First-principles data

1. gas-phase dissociative ionization e⁻ + C7F8 → C7F7 (SMILES F[C](F)c1c(F)c(F)c(F)c(F)c1F) + F⁺ + 2 e⁻, parent molecule: octafluorotoluene: ωB97M-V//ωB97X-D3(BJ) minimum energy thermochemically required for the reaction at 0 K 22.47 eV